First-principles data

gas-phase ligand-exchange reaction GaF3 + SiH2Cl2 → GaHF2 + SiHCl2F by ωB97X-D3(BJ) -> entropy of activation at 298 K with respect to the free reactants (singlet channel, 1 bar standard state) -162.5 J/(mol K), ΔZPE‡ (singlet, relative to separated reactants) 3.9 kJ/mol
gaseous CdI, name: cadmium monoiodide by PBE0-D3(BJ)//ωB97X-D3(BJ) (remark: not checked against measurements; probably a little low, as the bonds to iodine come out too short) -> vertical electron affinity (VEA) 2.00 eV, VDE (anion) 2.54 eV
an isolated pair of neutral La atoms, lowest electronic state found by scalar-relativistic r2SCAN -> energy separation of the two lowest-lying electronic configurations found at an internuclear distance of 0.9 Å 0.14 eV, energy separation of the two lowest-lying electronic configurations found at an internuclear distance of 1 Å 0.19 eV, energy separation of the two lowest-lying electronic configurations found at an internuclear distance of 1.1 Å 0.45 eV, energy separation of the two lowest-lying electronic configurations found at an internuclear distance of 1.2 Å 0.12 eV, energy separation of the two lowest-lying electronic configurations found at an internuclear distance of 1.3 Å 0.01 eV, energy separation of the two lowest-lying electronic configurations found at an internuclear distance of 1.5 Å 0.66 eV
adsorbate-free Mo(110), I atom (bonded to 3 Mo of the surface; one of 2 alike) of reacted SiH2I2 (split into Si (on Mo), 2 × H (on Mo) and 2 × I (on Mo)), at a coverage of 0.89/nm² by r2SCAN+rVV10 (remark: other products may be lower) -> shortest adsorbate–surface I–Mo distance 2.83 angstrom, maximum I–Mo bond distance to the substrate 2.92 angstrom, height above the topmost non-hydrogen atom of the adsorbate-free surface 2.3 angstrom
InGaZnO4 in the amorphous phase, Ga atom (neighbours O at 1.84, 1.85, 1.88 and 1.88 Å; H at 2.18 Å; nearest metal Zn at 2.85 Å; 2.18 Å from the defect) at interstitial H (charge 0; as H on metal; nearest metals Zn at 1.7 Å, Ga at 2.2 Å, Zn at 2.8 Å, Ga at 2.8 Å and Ga at 3.0 Å) by r²SCAN (remark: a learned potential made the glass; this form is never the stable one in HSE06) -> s contribution to the local spin moment in the PAW sphere -0.004 electrons, p contribution to the atom's net spin in its projector augmented-wave (PAW) sphere -0.002 electrons, d component of the site-projected spin magnetisation (PAW sphere) 0.007 electrons
non-crystalline In-Zn oxide of metal composition In:Zn = 5:1, O atom (bonded to 3 In at 2.01 to 2.13 Å), quenched, defect-free, sample ID 1 by r²SCAN (remark: such values missed their lab check; a learned potential made the glass) -> oxygen-17 quadrupolar coupling C_Q 5.77 MHz, η (EFG) 0.55
zinc-blende indium antimonide (space group F-43m), substitutional C impurity at the In site by DD-RSH-CAM (remark: a lower state may be missing; this method missed its lab check) -> maximum stable charge state 1 e, lowest stable charge state 0.00 e
gas-phase reaction GaMe2(iPr) → GaHMe2 + propene by ωB97M-V//PBE0-D3(BJ) (remark: this method missed its lab check) -> HTS − H_reactants at 298 K, single step 147.0 kJ/mol, ΔG‡ (298 K, 1 bar), one step 154 kJ/mol, ΔG‡ (500 K, 1 bar), one step 157 kJ/mol, ΔG‡ (700 K, 1 bar), one step 160 kJ/mol
dissociative electron capture by gaseous WH2Cl2 to give WH2Cl + Cl⁻ by CCSD(T)//ωB97X-D3(BJ) (remark: not checked against measurements) -> thermochemical reaction threshold ΔE(0 K) 0.88 eV
wurtzite Ga0.75Sc0.25N with Al on 8.33% of the cation sites, stress-free, one quasi-random Ga32Sc12Al4N48 cell, single domain by r²SCAN (remark: not checked against measurements) -> piezoelectric coefficient e33 1.51 C/m², piezoelectric coefficient e31 -0.51 C/m², piezoelectric coefficient e15 -0.25 C/m², effective e31 of a clamped film -1.18 C/m²
w-Al0.75Sc0.25N:La with La at 8.33% of cation sites, single-domain (0001) epitaxial film, +2% biaxial strain, alloy modeled by one Al32Sc12La4N48 SQS by DFT-LDA (remark: not checked against measurements) -> elastic stiffness coefficient c11 (Voigt notation) 252 GPa, elastic stiffness coefficient c12 (Voigt notation) 132 GPa, elastic stiffness coefficient c13 (Voigt notation) 125 GPa, elastic stiffness coefficient c33 (Voigt notation) 183 GPa, elastic stiffness coefficient c44 (Voigt notation) 91 GPa
oxygen-deficient ferroelectric o-phase HfO2 (Pca2_1), uncompensated, O-site vacancy fraction 3.12%, (111) thin film biaxially strained by -2%, Hf32O62 simulation cell by r2SCAN+rVV10 -> mean Z* of Hf 5.13 e, mean Z* of O -2.65 e
Ruddlesden-Popper Sr4Ti3O10, (001) film at -0.5% biaxial strain, space group Cmce, the ideal Ruddlesden-Popper cell's axes a ≤ b, single domain at 0 K and fixed strain by DFT-LDA (remark: the same calculation in r2SCAN+rVV10 missed its lab check) -> large-signal out-of-plane permittivity over ±1 MV/cm 37.4, induced polarization along the film normal at E = 1 MV/cm 3.22 μC/cm2, out-of-plane energy storage density at 1 MV/cm 1.61 J/cm³
a regular Al-O bond near the interface of amorphous Al2O3 on amorphous InGaZn4O7, 0.9 Å into the amorphous Al2O3 from interface 1, total charge 0, reaction: Al-O + H2 → Al-H + H-O by r²SCAN (remark: one path at one site in one model; the reactants have a lower arrangement; not checked against measurements) -> forward reaction barrier 0.89 eV, EFS − EIS 0.50 eV
polar orthorhombic (Pca2_1) Hf0.5Zr0.5O2, Sc on 6.25% of cation sites, compensating O vacancies on 1.56% of O sites, uncompensated O vacancies on 1.56% of O sites, zero external stress, one Hf15Zr15Sc2O62 SQS supercell, one domain, index 1 for the long axis and 3 for the polar axis, pointing along P relative to fluorite by r²SCAN (remark: not checked against measurements) -> elastic stiffness coefficient c11 (Voigt notation) 351 GPa, elastic stiffness coefficient c22 (Voigt notation) 384 GPa, elastic stiffness coefficient c33 (Voigt notation) 381 GPa, elastic stiffness coefficient c23 (Voigt notation) 127 GPa, elastic stiffness coefficient c13 (Voigt notation) 106 GPa, elastic stiffness coefficient c12 (Voigt notation) 138 GPa
a-In–Ga–Zn–O with cation ratio In:Ga:Zn = 1:1:4, Zn atom (bonded to 5 O; 3.73 Å from the defect) at an O vacancy holding one H (charge +1; as H on metal; the missing O was bonded to 4 Zn; nearest metals Zn at 1.9 Å, Zn at 2.1 Å, Zn at 2.4 Å, Zn at 2.8 Å and Zn at 2.9 Å) by r²SCAN (remark: not checked against measurements; a learned potential made the glass; without the cell's charged background, about 0.2 eV higher per unit of positive charge; with the core hole its sign may differ) -> initial-state chemical shift of the Zn 1s binding energy from its mean in the defect-free film 0.17 eV, Zn 1s BE shift (initial state only, same atom, defective minus pristine) 0.00 eV
L12 Al3Sc(111) / 4 atomic planes of bcc W(110) / L12 Al3Sc(111) junction, bottom to top, 3:12:3 surface-cell matching, strain up to 2.6%, close-packed rows parallel, leads aligned by r²SCAN (remark: an idealized interface) -> interlayer spacing (between the lower Al3Sc and the W) 2.29 Å, shortest distance from Al atoms in the lower Al3Sc to W atoms in the tungsten layer 2.67 angstrom, shortest distance from Sc atoms in the lower Al3Sc to W atoms in the tungsten layer 2.84 angstrom
bixbyite In2O3 (space group Ia-3), S on O's site, neutral by HSE06 (partly with r2SCAN force constants) + T-matrix and Boltzmann transport (remark: the same calculation in r2SCAN missed its lab check) -> lattice thermal conductivity at room temperature for a defect concentration of 1 × 10¹⁷ cm⁻³ 12.8 W/m-K, κL at room temperature with 1 × 10¹⁸ defects/cm³ 12.7 W/m-K, κ_lat(300 K) at a defect concentration of 1×10¹⁹ cm⁻³ 12.6 W/m-K, lattice thermal conductivity κL (300 K, 1e20 defects/cm³) 11.6 W/m-K, lattice thermal conductivity (LTC) with 1 × 10^21 defects/cm^3 at room temperature 8.12 W/m-K
clean ruthenium (0001) surface, reaction HfI4 → HfI3* + I* at a full inhibitor layer of trimethoxy(propyl)silane (bound by Si(nPr)(OMe)3 → SiC6H15O3* + ½ H2; 1.9 per nm²), 1.57 nm² periodic slab, gas held at 10 Pa by transition-state theory on optB88-vdW//r2SCAN+rVV10 (remark: not checked against measurements; from a constrained structure, not a true saddle; other bonds change too; the inhibitors move aside, over an unknown barrier; the top may be a constrained point on the way into the layer; with estimated vibrations) -> common logarithm of the net per-site reaction rate in s⁻¹ at 150 °C, competition from other reactions ignored 4.0, common logarithm of the net per-site reaction rate in s⁻¹ at 250 °C, competition from other reactions ignored 3.8, common logarithm of the net per-site reaction rate in s⁻¹ at 350 °C, competition from other reactions ignored 3.3
gaseous Re(OMe)⁻, sextet, anion of: methoxorhenium by ωB97X-D3(BJ) -> ZPVE 1.076 eV, lowest harmonic vibrational wavenumber 32 cm^-1, largest harmonic wavenumber 2958 cm^-1
the gas-phase reaction HfI4 + HOSiH2OSiH2OH → Hf(OSiH2OSiH2OH)I3 + HI, second reactant: a molecular model of a pair of neighbouring silanols; surface modeled: silica by transition-state theory with Eckart tunneling on PBE0-D3(BJ)//ωB97X-D3(BJ) (remark: not checked against measurements; a proton relay through the neighboring OH wasn't searched, and can be far lower; another of the model's groups binds in the highest saddle, which may lie too low; overstated, as the saddle lies below the reactants) -> decadic logarithm of the reaction rate constant in cm³ per molecule per second at 100 °C in the high-pressure limit -9.8, decadic logarithm of the reaction rate constant in cm³ per molecule per second at 200 °C in the high-pressure limit -10.7, decadic logarithm of the reaction rate constant in cm³ per molecule per second at 300 °C in the high-pressure limit -11.6, decadic logarithm of the reaction rate constant in cm³ per molecule per second at 400 °C in the high-pressure limit -12.2
Si(CH3)2(N(C(CH3)(NCH3))(CH3)) adsorbed on Ni(111) by rev-vdW-DF2 -> sum of net atomic Bader charges over the adsorbate 0.07 e, adsorption-induced work function change at a coverage of one adsorbate per 0.85 nm² -1.87 eV, ω_max of the adsorbate (harmonic) 3081 cm^-1
TiO2 (rutile phase, 8-f.u. supercell, 1 Ti replaced with Si), Cm phase under (110) epitaxial strain to match MoO2 by DD-PBE0 on r2SCAN+rVV10 geometries (remark: not checked against measurements; for one orientation of the dopants) -> computed band-gap energy 3.6 eV
dissociation of adsorbed SiFI3 into adsorbed SiI3 and adsorbed F on the Si-terminated (021) surface of C49-TiSi2 (indexed with a < c < b) by harmonic transition-state theory on r2SCAN+rVV10//rev-vdW-DF2 (remark: the same calculation in rev-vdW-DF2 missed its lab check on barriers; the path may rise further; only an estimate, as no saddle converged) -> 200 °C forward rate constant, log10(k/s⁻¹) 11.6, 300 °C forward rate constant, log10(k/s⁻¹) 11.8, 400 °C forward rate constant, log10(k/s⁻¹) 12.0, log10 γ at 300 °C, γ = reaction probability per gas-surface collision -1.0